First-principles data

| Crystal | Symmetry | Method | Remark | Computed band gap [eV] |
|---|---|---|---|---|
| Na2SnSe2S | C2/m | hybrid DFT (HSE06) | - | 1.7 |
| AlNbS2I5 | C2/m | rev-vdW-DF2 | - | 1.3 |
| MgHg3S4 | P-43m | HSEsol | - | 1.3 |
| La2Cd2PdO7 | C2 | hybrid DFT (HSE06) | - | 2.8 |
| Zn9Se8Cl2 | Pm | hybrid DFT (HSE06) | - | 2.5 |
| HgRhO2 | R-3m | DFT (PBEsol) | - | 0.0 |
| K3TlTaO3F3 | I4mm | DD-r2SCANH with spin-orbit coupling | - | 5.4 |
| Cs7CaTe5F23 | P-1 | r2SCANh | - | 2.6 |
| CuGaAl2S5 | C2 | hybrid DFT (HSE06) | - | 3.0 |
| ScAl7P8 | P3m1 | hybrid DFT (HSE06) | - | 2.6 |
| InGaSe3 | P31c | hybrid DFT (HSE06) | - | 1.2 |
| In2GaAs3 | P3m1 | hybrid DFT (HSE06) | - | 0.3 |
| Li2ZnSi2Te2Se4 | P1 | DFT (r2SCAN) | - | 2.1 |
| HgMo2Te4 | R-3m | hybrid DFT (HSE06) | - | 1.3 |
| LiPrSiO4 | I-4 | DFT (r2SCAN) | 4f levels left out | 5.3 |
| Sr2RhTaO6 | P2_1/c | hybrid DFT (HSE06) | - | 3.1 |